Relaxed structures from a DFT study of C on Si's site near the interface of SiO2 on the polar faces of 4H-SiC

They can include metastable forms and reference structures, such as a clean host or a free molecule. Learned potentials proposed many of the starting structures, and made any amorphous part.

A periodic cell (C92H8O63Si119), relaxed in r2SCAN:
282
Lattice="11.0972 0 0 -0.4268 11.089 0 -0.8096 0.6209 25.9901" pbc="T T T"
C 4.058 4.635 0.453
C 4.936 1.63 0.645
C 3.175 7.618 0.603
C 10.856 0.11 0.741
C 7.967 1.035 0.728
C 1.891 2.375 0.744
C 0.982 5.292 0.714
C 6.165 6.857 0.681
C 8.283 9.024 0.685
C 2.325 10.553 0.742
C 10.023 3.043 0.767
C 7.038 3.882 0.759
C 9.197 6.06 0.785
C 0.191 8.284 0.786
C 5.31 9.812 0.766
Si 3.629 2.898 1.212
Si 2.761 5.847 1.152
Si 6.601 2.17 1.34
Si 5.739 5.123 1.265
Si 7.863 7.314 1.331
Si 4.883 8.079 1.314
Si 1.903 8.812 1.327
Si 7.04 10.315 1.259
Si 1.466 0.655 1.364
Si 0.612 3.572 1.373
Si 8.745 4.312 1.368
Si -0.217 6.578 1.418
Si 9.99 9.496 1.361
Si 4.039 11.037 1.353
Si 9.639 1.36 1.484
C 3.623 2.898 3.147
C 2.756 5.838 3.111
C 1.473 0.663 3.247
C 6.599 2.147 3.227
C 8.74 4.352 3.245
C 5.729 5.106 3.174
C 7.882 7.313 3.217
C 4.882 8.067 3.201
C 1.91 8.8 3.218
C 10.005 9.518 3.245
C 7.038 10.307 3.181
C 4.039 11.031 3.232
C 9.607 1.384 3.319
C 0.623 3.604 3.252
C -0.216 6.567 3.274
Si 3.188 1.176 3.846
Si 5.312 3.384 3.831
Si 2.345 4.122 3.812
Si 7.44 5.589 3.839
Si 4.452 6.336 3.812
Si 1.502 7.067 3.84
Si 6.596 8.565 3.825
Si 6.175 0.425 3.853
Si 0.215 1.891 3.913
Si 8.303 2.629 3.881
Si 10.449 4.84 3.881
Si 9.586 7.8 3.877
Si 3.611 9.302 3.856
Si 0.624 10.022 3.871
Si 8.73 10.747 3.89
C 6.172 0.415 5.748
C 5.314 3.379 5.736
C 2.345 4.123 5.728
C 7.443 5.593 5.736
C 4.455 6.34 5.72
C 1.495 7.07 5.74
C 6.591 8.562 5.728
C 3.186 1.171 5.753
C 0.203 1.895 5.789
C 8.299 2.63 5.763
C 10.444 4.847 5.763
C 9.586 7.804 5.762
C 3.609 9.301 5.754
C 0.624 10.027 5.768
C 8.726 10.752 5.773
Si 1.483 0.667 6.402
Si 9.58 1.394 6.385
Si 6.587 2.136 6.376
Si 3.614 2.891 6.385
Si 0.641 3.627 6.38
Si 8.728 4.359 6.37
Si 5.73 5.109 6.358
Si 2.764 5.842 6.38
Si -0.215 6.576 6.37
Si 7.866 7.324 6.36
Si 4.886 8.064 6.369
Si 1.909 8.795 6.388
Si 10.012 9.529 6.397
Si 7.016 10.275 6.393
Si 4.038 11.024 6.388
C 8.73 4.359 8.25
C 5.725 5.112 8.245
C -0.213 6.583 8.249
C 7.861 7.333 8.239
C 1.479 0.671 8.294
C 9.576 1.393 8.259
C 6.58 2.128 8.262
C 3.613 2.887 8.288
C 0.644 3.629 8.261
C 2.759 5.842 8.283
C 4.885 8.064 8.268
C 1.906 8.796 8.282
C 10.01 9.536 8.283
C 7.013 10.28 8.287
C 4.034 11.021 8.288
Si 6.991 3.86 8.844
Si 9.161 6.116 8.834
Si 7.873 0.919 8.921
Si 4.88 1.653 8.947
Si 1.909 2.403 8.933
Si 10.039 3.109 8.858
Si 4.032 4.609 8.927
Si 1.052 5.348 8.919
Si 6.163 6.832 8.895
Si 3.187 7.565 8.926
Si 0.196 8.302 8.908
Si 8.294 9.048 8.91
Si 5.307 9.785 8.928
Si 2.33 10.523 8.922
Si -0.665 11.268 8.914
C 10.049 3.1 10.722
C 6.98 3.853 10.697
C 9.158 6.124 10.685
C 7.874 0.926 10.833
C 1.904 2.413 10.843
C 4.033 4.611 10.84
C 1.048 5.347 10.833
C 6.162 6.832 10.795
C 3.187 7.567 10.838
C 0.188 8.299 10.801
C 8.289 9.05 10.808
C 5.304 9.785 10.837
C 2.323 10.524 10.813
C -0.671 11.278 10.807
C 4.875 1.652 10.881
Si 8.728 4.359 11.117
Si 1.469 0.677 11.425
Si 5.766 5.096 11.407
Si -0.262 6.566 11.415
Si 7.877 7.304 11.404
Si 1.89 8.801 11.437
Si 10.008 9.548 11.411
Si 9.584 1.43 11.465
Si 6.602 2.168 11.463
Si 3.595 2.903 11.524
Si 0.602 3.628 11.476
Si 2.759 5.843 11.482
Si 4.896 8.061 11.48
Si 7.012 10.286 11.459
Si 4.015 10.998 11.496
C 8.733 4.346 12.841
C 1.471 0.68 13.279
C 5.808 5.085 13.291
C -0.293 6.541 13.321
C 7.892 7.279 13.303
C 1.866 8.798 13.316
C 10.006 9.565 13.281
C 9.58 1.46 13.441
C 6.615 2.183 13.394
C 0.561 3.636 13.434
C 2.775 5.857 13.4
C 4.911 8.054 13.428
C 7.007 10.291 13.355
C 4.009 10.977 13.421
C 3.576 2.921 13.5
Si 7.63 5.444 13.818
Si 8.353 2.884 13.899
Si 10.188 4.798 13.874
Si 1.411 7.076 13.928
Si 9.587 7.824 13.87
Si 0.605 10.053 13.908
Si 8.721 10.79 13.949
Si 6.15 0.445 13.991
Si 3.153 1.142 13.995
Si 0.222 1.882 14.016
Si 5.346 3.416 13.986
Si 4.548 6.299 13.957
Si 6.652 8.534 13.985
Si 2.237 4.194 14.101
Si 3.544 9.21 14.058
C 8.71 4.413 15.166
H 1.252 7.143 15.378
O 9.524 7.959 15.503
O 5.981 0.524 15.606
O 2.949 1 15.627
O 5.535 3.63 15.619
O 4.791 6.159 15.592
O 6.974 8.576 15.621
O 0.642 10.222 15.556
O 8.721 10.534 15.58
O 0.445 1.69 15.655
O 1.989 4.463 15.738
O 3.308 8.898 15.673
Si 8.474 9.027 16.148
Si 1.494 0.563 16.24
H 8.692 4.446 16.252
Si 5.201 4.909 16.554
Si 3.048 8.218 17.14
Si 6.158 0.828 17.171
Si 2.416 5.085 17.191
O 2.432 6.706 17.172
O 7.478 1.755 17.316
O 3.906 4.536 17.451
O 6.278 5.275 17.701
O 8.733 8.986 17.72
O 4.871 1.619 17.804
O 4.503 8.187 17.835
O 1.619 0.427 17.851
O 5.982 10.461 17.851
O 10.005 1.489 18.064
O 2.044 9.096 18.063
H -0.287 1.936 18.343
Si 8.579 2.14 18.424
O 8.721 3.761 18.512
O 1.556 4.541 18.482
Si 5.533 9.119 18.645
O 8.898 6.484 18.651
Si 8.355 7.993 18.933
Si 1.438 10.312 18.944
O 6.747 8.129 19.057
Si 4.417 2.375 19.183
O 2.822 2.777 19.254
Si 5.881 5.11 19.308
Si 8.71 5.08 19.454
O 5.365 3.605 19.556
C 1.913 3.754 19.598
O 0.012 10.003 19.63
O 8.028 1.479 19.809
H 4.903 6.094 19.758
O 0.74 3.096 20.003
O 4.824 9.655 19.979
O 7.26 5.226 20.161
O 2.44 10.638 20.196
O 4.741 1.283 20.322
O 9.041 8.52 20.285
O 9.877 4.862 20.55
O 2.437 4.582 20.628
Si 3.993 10.838 20.678
Si 10.069 9.645 20.811
Si -0.378 3.603 21.126
Si 8.686 1.165 21.25
O 9.191 10.925 21.281
O 9.725 2.405 21.52
O 1.099 6.668 21.645
Si 1.731 5.209 21.994
O -0.214 8.982 22.049
O 4.546 10.747 22.203
O 7.409 1.016 22.261
O 0.521 4.169 22.359
Si 0.25 7.58 22.693
Si 5.662 11.559 23.068
O 10.032 6.73 23.155
O 2.658 5.465 23.299
O 5.264 1.575 23.875
O 1.212 7.842 23.977
O 8.856 4.447 24.081
O 4.131 3.686 24.219
O 9.757 2.02 24.265
O 5.108 5.987 24.28
O 3.961 8.182 24.253
O 6.706 8.229 24.271
O 2.369 10.092 24.306
O 8.73 10.36 24.319
O 6.182 10.631 24.27
O 0.01 11.248 24.313
O 2.649 1.564 24.353
Si 9.627 5.859 24.449
Si 3.699 5.174 24.528
Si 2.457 8.54 24.74
Si 4.091 2.196 24.758
Si 5.342 7.506 24.805
Si 7.335 9.661 24.821
Si 1.509 11.309 24.889
Si 9.64 11.624 24.865
Si 8.811 3.11 25.029
O 7.465 2.124 25.32
O -0.061 5.646 25.271
O 8.594 6.763 25.326
H 0.996 3.008 25.639
H 6.259 4.482 25.654
H -0.641 8.858 25.68
H 4.47 10.447 25.663

A periodic cell (C92H8O63Si119, charge +1, net moment 1 μB), relaxed in r2SCAN:
282
Lattice="11.0972 0 0 -0.4268 11.089 0 -0.8096 0.6209 25.9901" pbc="T T T"
C 4.06 4.63 0.458
C 4.94 1.624 0.645
C 3.177 7.614 0.607
C 10.859 0.105 0.744
C 7.97 1.032 0.727
C 1.892 2.371 0.746
C 0.98 5.285 0.711
C 6.169 6.852 0.685
C 8.286 9.021 0.687
C 2.328 10.55 0.743
C 10.023 3.037 0.77
C 7.038 3.877 0.763
C 9.2 6.054 0.781
C 0.194 8.28 0.789
C 5.312 9.807 0.767
Si 3.632 2.894 1.211
Si 2.763 5.846 1.152
Si 6.599 2.166 1.342
Si 5.738 5.12 1.267
Si 7.862 7.315 1.333
Si 4.884 8.076 1.315
Si 1.907 8.81 1.328
Si 7.04 10.312 1.259
Si 1.467 0.651 1.365
Si 0.61 3.566 1.375
Si 8.744 4.306 1.369
Si -0.216 6.58 1.422
Si 9.99 9.494 1.362
Si 4.04 11.034 1.352
Si 9.641 1.355 1.486
C 3.624 2.892 3.15
C 2.756 5.833 3.115
C 6.6 2.141 3.23
C 8.741 4.347 3.248
C 5.73 5.101 3.178
C 7.884 7.307 3.22
C 4.883 8.062 3.205
C 1.911 8.796 3.222
C 10.007 9.513 3.249
C 7.039 10.302 3.184
C 4.04 11.025 3.234
C 1.474 0.659 3.25
C 9.608 1.378 3.324
C 0.623 3.599 3.256
C -0.215 6.561 3.276
Si 3.188 1.171 3.848
Si 5.311 3.379 3.834
Si 2.344 4.118 3.815
Si 7.439 5.585 3.843
Si 4.452 6.332 3.815
Si 1.503 7.065 3.844
Si 6.595 8.562 3.828
Si 6.174 0.42 3.857
Si 0.215 1.886 3.916
Si 8.302 2.625 3.884
Si 10.448 4.835 3.885
Si 9.586 7.797 3.881
Si 3.611 9.298 3.86
Si 0.624 10.018 3.874
Si 8.73 10.743 3.893
C 5.313 3.372 5.74
C 2.344 4.117 5.732
C 7.442 5.587 5.74
C 4.455 6.334 5.724
C 1.495 7.065 5.745
C 6.591 8.556 5.732
C 6.171 0.408 5.753
C 3.186 1.165 5.757
C 0.203 1.889 5.794
C 8.298 2.624 5.768
C 10.444 4.841 5.767
C 9.586 7.799 5.767
C 3.609 9.295 5.758
C 0.624 10.021 5.773
C 8.726 10.746 5.778
Si 1.484 0.66 6.407
Si 9.581 1.387 6.39
Si 6.587 2.129 6.381
Si 3.614 2.884 6.39
Si 0.641 3.62 6.386
Si 8.729 4.353 6.375
Si 5.73 5.101 6.363
Si 2.764 5.834 6.386
Si -0.214 6.569 6.375
Si 7.866 7.317 6.365
Si 4.886 8.057 6.374
Si 1.91 8.788 6.394
Si 10.013 9.523 6.402
Si 7.017 10.268 6.398
Si 4.038 11.017 6.394
C 7.859 7.328 8.244
C 1.477 0.666 8.3
C 9.574 1.387 8.266
C 6.577 2.122 8.267
C 3.61 2.881 8.293
C 0.642 3.624 8.268
C 8.728 4.353 8.256
C 5.722 5.107 8.25
C 2.756 5.837 8.288
C -0.215 6.577 8.255
C 4.883 8.058 8.273
C 1.904 8.791 8.288
C 10.008 9.53 8.289
C 7.01 10.274 8.293
C 4.031 11.016 8.294
Si 9.161 6.109 8.842
Si 7.871 0.911 8.93
Si 1.908 2.395 8.942
Si 10.037 3.102 8.868
Si 6.989 3.852 8.851
Si 4.03 4.602 8.935
Si 1.052 5.341 8.929
Si 6.162 6.825 8.903
Si 3.186 7.558 8.934
Si 0.196 8.295 8.917
Si 8.293 9.041 8.918
Si 5.306 9.777 8.936
Si 2.329 10.516 8.931
Si -0.666 11.261 8.922
Si 4.879 1.645 8.955
C 10.046 3.093 10.732
C 6.976 3.846 10.703
C 9.155 6.119 10.692
C 7.87 0.92 10.841
C 4.029 4.606 10.846
C 1.044 5.34 10.843
C 6.158 6.827 10.801
C 3.184 7.561 10.845
C 0.184 8.292 10.808
C 8.285 9.045 10.815
C 5.3 9.779 10.842
C 2.317 10.519 10.82
C -0.676 11.272 10.814
C 4.87 1.646 10.887
C 1.9 2.407 10.85
Si 8.721 4.357 11.127
Si 1.462 0.674 11.437
Si 5.76 5.092 11.418
Si -0.268 6.561 11.428
Si 7.87 7.3 11.416
Si 1.885 8.796 11.448
Si 10.002 9.543 11.422
Si 9.577 1.425 11.479
Si 6.595 2.163 11.475
Si 3.59 2.9 11.535
Si 0.597 3.622 11.493
Si 2.753 5.838 11.496
Si 4.891 8.057 11.493
Si 7.005 10.281 11.471
Si 4.009 10.993 11.506
C 8.732 4.335 12.851
C 1.465 0.674 13.291
C 5.806 5.078 13.296
C -0.297 6.533 13.331
C 7.889 7.27 13.312
C 1.863 8.79 13.322
C 10.002 9.558 13.29
C 6.609 2.176 13.402
C 2.771 5.85 13.41
C 4.908 8.048 13.435
C 7.001 10.284 13.364
C 4.002 10.97 13.424
C 9.574 1.452 13.453
C 3.572 2.917 13.503
C 0.558 3.626 13.451
Si 7.625 5.437 13.831
Si 8.342 2.879 13.912
Si 10.182 4.793 13.889
Si 1.407 7.07 13.943
Si 9.582 7.818 13.885
Si 0.603 10.044 13.919
Si 6.139 0.438 14.006
Si 3.15 1.14 13.999
Si 0.214 1.871 14.031
Si 5.341 3.412 13.999
Si 4.545 6.294 13.97
Si 6.647 8.528 14
Si 8.714 10.78 13.961
Si 2.232 4.191 14.123
Si 3.538 9.203 14.073
C 8.703 4.408 15.177
H 1.246 7.14 15.392
O 9.52 7.957 15.513
O 5.953 0.512 15.613
O 2.943 1.012 15.627
O 5.526 3.627 15.625
O 4.791 6.154 15.597
O 6.973 8.573 15.63
O 0.652 10.209 15.562
O 8.72 10.531 15.59
O 0.419 1.657 15.687
O 3.3 8.892 15.682
O 1.976 4.454 15.752
Si 8.471 9.023 16.169
Si 1.515 0.538 16.263
H 8.679 4.448 16.263
Si 5.194 4.906 16.568
H 10.388 1.78 17.146
Si 6.106 0.824 17.185
Si 2.406 5.076 17.215
O 2.432 6.697 17.17
Si 3.05 8.207 17.158
O 7.363 1.825 17.333
O 3.898 4.525 17.453
O 6.272 5.28 17.706
O 8.733 8.983 17.735
O 4.793 1.565 17.816
O 4.512 8.181 17.832
O 5.983 10.459 17.852
O 1.214 11.492 17.859
O 9.947 1.495 17.958
O 2.051 9.08 18.084
Si 8.547 2.147 18.383
O 8.695 3.767 18.495
O 1.551 4.545 18.505
O 8.892 6.483 18.66
Si 5.534 9.117 18.65
Si 8.354 7.99 18.952
Si 1.44 10.298 18.965
O 6.747 8.131 19.069
Si 4.398 2.357 19.196
O 2.817 2.777 19.268
Si 5.879 5.089 19.314
O 5.382 3.571 19.526
Si 8.704 5.073 19.454
C 1.905 3.745 19.623
O 0.01 9.984 19.632
O 8.108 1.437 19.774
H 4.889 6.058 19.771
O 0.756 3.098 20.04
O 4.816 9.654 19.977
O 7.255 5.216 20.168
O 2.435 10.628 20.22
O 4.738 1.278 20.346
O 9.037 8.52 20.304
O 9.873 4.853 20.544
O 2.449 4.582 20.649
Si 3.989 10.83 20.691
Si 10.075 9.64 20.823
Si -0.377 3.602 21.131
Si 8.712 1.16 21.243
O 9.216 10.923 21.312
O 9.722 2.411 21.543
O 1.108 6.672 21.654
Si 1.73 5.207 22.002
O -0.204 8.982 22.061
O 7.412 1.01 22.233
O 4.553 10.728 22.212
O 0.507 4.186 22.373
Si 0.255 7.579 22.696
Si 5.673 11.555 23.054
O 10.032 6.73 23.158
O 2.652 5.463 23.315
O 5.275 1.571 23.867
O 1.208 7.836 23.992
O 8.848 4.447 24.089
O 4.143 3.683 24.226
O 9.754 2.014 24.272
O 5.114 5.982 24.288
O 3.964 8.178 24.258
O 6.711 8.226 24.278
O 2.376 10.087 24.311
O 8.743 10.348 24.327
O 6.198 10.638 24.269
O 0.016 11.248 24.316
O 2.657 1.561 24.355
Si 9.626 5.855 24.442
Si 3.702 5.17 24.526
Si 4.102 2.19 24.75
Si 2.459 8.535 24.738
Si 5.345 7.503 24.803
Si 7.34 9.659 24.817
Si 1.515 11.307 24.885
Si 9.645 11.618 24.862
Si 8.809 3.106 25.027
O 7.461 2.122 25.327
O -0.066 5.646 25.279
O 8.6 6.763 25.333
H 0.996 3.004 25.641
H 6.258 4.476 25.658
H -0.637 8.853 25.683
H 4.475 10.441 25.663

A periodic cell (C92H8O63Si119, charge +2), relaxed in r2SCAN:
282
Lattice="11.0972 0 0 -0.4268 11.089 0 -0.8096 0.6209 25.9901" pbc="T T T"
C 4.058 4.63 0.454
C 4.938 1.625 0.642
C 3.178 7.615 0.602
C 10.86 0.106 0.739
C 7.971 1.033 0.719
C 1.892 2.373 0.742
C 0.976 5.282 0.701
C 6.17 6.852 0.68
C 8.287 9.021 0.683
C 2.328 10.551 0.738
C 10.021 3.035 0.765
C 7.036 3.876 0.758
C 9.204 6.05 0.769
C 0.196 8.281 0.784
C 5.312 9.808 0.762
Si 2.764 5.85 1.149
Si 3.63 2.896 1.207
Si 6.594 2.166 1.338
Si 5.735 5.122 1.263
Si 7.859 7.321 1.331
Si 4.883 8.078 1.31
Si 1.908 8.814 1.324
Si 7.037 10.314 1.253
Si 4.038 11.036 1.348
Si 1.466 0.652 1.361
Si 0.606 3.564 1.373
Si 8.742 4.304 1.365
Si -0.216 6.587 1.422
Si 9.989 9.498 1.359
Si 9.641 1.355 1.483
C 3.624 2.891 3.147
C 2.754 5.832 3.111
C 1.474 0.659 3.248
C 6.601 2.14 3.226
C 8.741 4.347 3.244
C 5.729 5.1 3.175
C 7.885 7.307 3.216
C 4.883 8.062 3.201
C 1.912 8.796 3.219
C 10.008 9.513 3.246
C 7.04 10.301 3.179
C 4.04 11.025 3.231
C 9.608 1.378 3.321
C 0.623 3.599 3.253
C -0.215 6.561 3.272
Si 3.188 1.172 3.846
Si 5.309 3.38 3.832
Si 2.344 4.118 3.813
Si 7.438 5.585 3.841
Si 4.451 6.333 3.813
Si 1.503 7.067 3.843
Si 6.593 8.563 3.826
Si 6.172 0.42 3.855
Si 0.214 1.886 3.915
Si 8.301 2.625 3.882
Si 10.446 4.835 3.882
Si 9.585 7.8 3.881
Si 3.61 9.299 3.858
Si 0.624 10.02 3.873
Si 8.729 10.744 3.891
C 5.314 3.371 5.737
C 2.345 4.116 5.731
C 7.442 5.586 5.738
C 4.455 6.334 5.722
C 1.495 7.064 5.743
C 6.592 8.555 5.729
C 6.172 0.407 5.751
C 3.186 1.164 5.755
C 0.203 1.888 5.793
C 8.299 2.623 5.766
C 10.444 4.841 5.765
C 9.587 7.798 5.765
C 3.61 9.294 5.756
C 0.625 10.021 5.772
C 8.726 10.746 5.776
Si 1.485 0.659 6.407
Si 9.582 1.387 6.39
Si 6.588 2.127 6.38
Si 3.615 2.882 6.389
Si 0.642 3.619 6.385
Si 8.73 4.351 6.374
Si 5.732 5.1 6.362
Si 2.765 5.833 6.385
Si -0.213 6.568 6.375
Si 7.867 7.316 6.364
Si 4.887 8.056 6.373
Si 1.911 8.787 6.393
Si 10.015 9.522 6.402
Si 7.018 10.267 6.398
Si 4.039 11.016 6.393
C 5.722 5.107 8.249
C 7.859 7.328 8.243
C 1.477 0.666 8.299
C 9.574 1.387 8.266
C 6.577 2.121 8.266
C 3.61 2.881 8.293
C 0.642 3.624 8.269
C 8.728 4.353 8.255
C 2.756 5.836 8.287
C -0.214 6.576 8.254
C 4.883 8.058 8.272
C 1.905 8.791 8.287
C 10.008 9.53 8.289
C 7.01 10.274 8.292
C 4.031 11.015 8.293
Si 9.162 6.109 8.842
Si 7.872 0.91 8.931
Si 1.909 2.394 8.943
Si 10.039 3.101 8.87
Si 6.99 3.85 8.851
Si 4.032 4.601 8.936
Si 1.053 5.34 8.931
Si 6.163 6.824 8.903
Si 3.188 7.557 8.935
Si 0.198 8.293 8.918
Si 8.294 9.04 8.919
Si 5.307 9.776 8.937
Si 2.33 10.514 8.932
Si -0.664 11.259 8.924
Si 4.88 1.644 8.957
C 10.047 3.092 10.735
C 6.975 3.846 10.702
C 9.155 6.12 10.691
C 7.87 0.92 10.841
C 4.029 4.606 10.845
C 1.045 5.34 10.843
C 6.158 6.827 10.8
C 3.184 7.561 10.845
C 0.184 8.292 10.808
C 8.285 9.044 10.815
C 5.3 9.779 10.842
C 2.318 10.519 10.82
C -0.676 11.273 10.814
C 4.87 1.646 10.887
C 1.9 2.408 10.851
Si 8.717 4.36 11.129
Si 1.46 0.675 11.441
Si 5.758 5.094 11.421
Si -0.27 6.562 11.433
Si 7.869 7.302 11.419
Si 10 9.544 11.427
Si 9.575 1.426 11.486
Si 6.594 2.164 11.48
Si 3.589 2.902 11.541
Si 0.596 3.624 11.499
Si 2.752 5.84 11.501
Si 4.889 8.059 11.498
Si 1.883 8.797 11.453
Si 7.004 10.283 11.476
Si 4.008 10.994 11.511
C 8.737 4.33 12.852
C 1.466 0.673 13.292
C 5.809 5.076 13.296
C -0.296 6.532 13.333
C 7.891 7.267 13.312
C 1.863 8.788 13.323
C 10.004 9.556 13.291
C 6.611 2.175 13.404
C 2.773 5.849 13.411
C 4.91 8.047 13.435
C 7.002 10.283 13.365
C 4.003 10.968 13.425
C 9.576 1.449 13.454
C 3.574 2.917 13.504
C 0.56 3.625 13.452
Si 7.625 5.437 13.837
Si 8.341 2.879 13.92
Si 10.182 4.794 13.896
Si 9.581 7.818 13.892
Si 0.602 10.044 13.926
Si 6.139 0.438 14.014
Si 3.15 1.141 14.005
Si 0.214 1.871 14.039
Si 5.341 3.412 14.007
Si 4.545 6.294 13.977
Si 1.406 7.07 13.95
Si 6.647 8.529 14.006
Si 8.713 10.78 13.969
Si 2.231 4.193 14.132
Si 3.538 9.202 14.081
C 8.701 4.41 15.181
H 1.244 7.137 15.398
O 9.519 7.958 15.517
O 5.951 0.512 15.616
O 2.943 1.011 15.63
O 5.53 3.63 15.628
O 4.796 6.154 15.598
O 6.974 8.572 15.632
O 0.651 10.211 15.565
O 8.72 10.529 15.594
O 0.423 1.659 15.689
O 3.298 8.889 15.684
O 1.97 4.457 15.754
Si 8.471 9.023 16.178
Si 1.516 0.539 16.272
H 8.675 4.45 16.266
Si 5.194 4.907 16.577
Si 6.109 0.822 17.192
H 10.402 1.796 17.173
Si 2.402 5.076 17.221
O 2.43 6.697 17.169
Si 3.05 8.206 17.166
O 7.369 1.822 17.328
O 3.894 4.522 17.45
O 6.271 5.282 17.711
O 8.733 8.984 17.742
O 4.796 1.564 17.819
O 4.515 8.178 17.83
O 5.986 10.455 17.851
O 1.213 11.493 17.865
O 9.947 1.491 17.968
O 2.052 9.084 18.086
Si 8.547 2.149 18.385
O 8.698 3.769 18.487
O 1.546 4.541 18.507
O 8.892 6.483 18.659
Si 5.534 9.115 18.653
Si 8.353 7.987 18.959
Si 1.438 10.297 18.971
O 6.746 8.129 19.074
Si 4.399 2.356 19.201
O 2.817 2.776 19.267
Si 5.881 5.089 19.323
O 5.381 3.571 19.527
Si 8.707 5.072 19.452
C 1.905 3.74 19.625
O 0.006 9.982 19.629
O 8.1 1.444 19.776
H 4.891 6.057 19.781
O 0.758 3.092 20.044
O 4.81 9.653 19.975
O 7.26 5.212 20.171
O 2.429 10.628 20.227
O 9.036 8.517 20.31
O 4.736 1.277 20.35
O 9.877 4.851 20.54
O 2.448 4.579 20.649
Si 3.985 10.828 20.691
Si 10.071 9.643 20.821
Si -0.377 3.6 21.13
Si 8.71 1.163 21.241
O 9.212 10.925 21.31
O 9.719 2.412 21.547
O 1.111 6.675 21.651
Si 1.727 5.208 21.997
O -0.204 8.989 22.063
O 7.412 1.01 22.237
O 4.551 10.724 22.213
O 0.504 4.189 22.374
Si 0.256 7.584 22.688
Si 5.672 11.552 23.049
O 10.032 6.734 23.152
O 2.65 5.464 23.314
O 5.276 1.565 23.872
O 1.205 7.839 23.991
O 8.844 4.448 24.088
O 4.149 3.685 24.227
O 9.752 2.013 24.27
O 5.116 5.981 24.287
O 3.967 8.178 24.255
O 6.718 8.22 24.278
O 2.382 10.091 24.31
O 8.745 10.344 24.325
O 6.196 10.634 24.267
O 0.017 11.246 24.312
O 2.653 1.568 24.354
Si 9.623 5.856 24.427
Si 3.703 5.17 24.516
Si 4.101 2.19 24.742
Si 2.46 8.536 24.727
Si 5.347 7.502 24.795
Si 7.341 9.658 24.808
Si 1.516 11.308 24.876
Si 9.645 11.616 24.853
Si 8.807 3.105 25.02
O 7.46 2.12 25.325
O -0.072 5.659 25.279
O 8.605 6.764 25.333
H 0.995 3.006 25.636
H 6.255 4.474 25.653
H -0.635 8.853 25.678
H 4.475 10.441 25.658
